DFT results

At the r²SCAN+rVV10 shifted to the HSE06 gap level, K2HgZn2Se4 (No. 12) shows a long-wavelength index of refraction of 2.42, a high-frequency dielectric constant ε∞ of 5.86, a refractive index at 589 nm of 2.64, a zero-frequency electronic birefringence Δn(0) of 0.183, a birefringence Δn at 589 nm of 0.248 and a direct optical absorption onset E_onset at 1 μm⁻¹ of 2.41 eV.
According to r²SCAN+rVV10 shifted to the HSE06 gap, TlCaPO4 (P21/m) has a long-wavelength index of refraction of 1.80, a high-frequency dielectric constant ε∞ of 3.23, a refractive index at 589 nm of 1.83, a zero-frequency electronic birefringence Δn(0) of 0.020, a birefringence Δn at 589 nm of 0.022 and an Abbe number of 37.
According to r²SCAN shifted to the HSE06 gap, Cs2PaF7 (C2/c) has a long-wavelength index of refraction of 1.58, a high-frequency dielectric constant ε∞ of 2.50, a refractive index at 589 nm of 1.60, a zero-frequency electronic birefringence Δn(0) of 0.032, a birefringence Δn at 589 nm of 0.034 and an Abbe number of 59.
According to r²SCAN shifted to the HSE06 gap, GdCmZr2O7 (Imma) has a long-wavelength index of refraction of 2.05, a high-frequency dielectric constant ε∞ of 4.20, a refractive index at 589 nm of 2.09, a zero-frequency electronic birefringence Δn(0) of 0.002, a birefringence Δn at 589 nm of 0.003 and an Abbe number of 40.
At the r²SCAN+rVV10 shifted to the HSE06 gap level, Rb2GaNpCl6 (No. 2) shows a long-wavelength index of refraction of 1.72, a high-frequency dielectric constant ε∞ of 2.95, a refractive index at 589 nm of 1.75, a zero-frequency electronic birefringence Δn(0) of 0.032, a birefringence Δn at 589 nm of 0.038 and an Abbe number of 30.
According to r²SCAN shifted to the HSE06 gap, ZnPO3F (No. 2) has a long-wavelength index of refraction of 1.52, a high-frequency dielectric constant ε∞ of 2.32, a refractive index at 589 nm of 1.53, a zero-frequency electronic birefringence Δn(0) of 0.039, a birefringence Δn at 589 nm of 0.040 and an Abbe number of 76.
At the r²SCAN+rVV10 shifted to the HSE06 gap level, Ca5MgBr12 (No. 12) shows a long-wavelength index of refraction of 1.79, a high-frequency dielectric constant ε∞ of 3.20, a refractive index at 589 nm of 1.82, a zero-frequency electronic birefringence Δn(0) of 0.030, a birefringence Δn at 589 nm of 0.032 and an Abbe number of 34.
According to r²SCAN shifted to the HSE06 gap, BaCa2ZnF8 (No. 2) has a long-wavelength index of refraction of 1.48, a high-frequency dielectric constant ε∞ of 2.19, a refractive index at 589 nm of 1.49, a zero-frequency electronic birefringence Δn(0) of 0.014, a birefringence Δn at 589 nm of 0.014 and an Abbe number of 95.